Ni2CuSn in Amm2
functional: r2SCAN
remark: doubtful: it includes the strain energy of another functional's geometry
formation energy: -0.08 eV/atom

HgGeBi2 in I-42d, #122
functional: PBEsol
formation energy: 0.20 eV/atom

CuInTe2 (copper indium telluride) in Pmn21, #31
functional: PET-OMat-S (machine-learned potential)
formation energy: -0.24 eV/atom
experiment: CuInTe2 (I-42d): formation enthalpy -107.1 kJ/mol, or -0.2775 eV/atom

GdZn2Si2 in I4/mmm, #139
functional: MACE-MPA-0 (machine-learned potential)
formation energy: -0.37 eV/atom

ScCoBC in Pmm2, #25, 1/1 superlattice
functional: WC
remark: doubtful: it includes the strain energy of another functional's geometry
formation energy: -0.36 eV/atom

VCoSi in P63/mmc
functional: r2SCAN
formation energy: -0.43 eV/atom

TaFe2Ni2Zn in Imm2, #44, 1/1 superlattice
functional: HSE06
remark: doubtful: it includes the strain energy of another functional's geometry
formation energy: 0.01 eV/atom

Ti2AgAu in Pmm2, #25, 3/3 superlattice
functional: MACE-MPA-0 (machine-learned potential)
formation energy: -0.14 eV/atom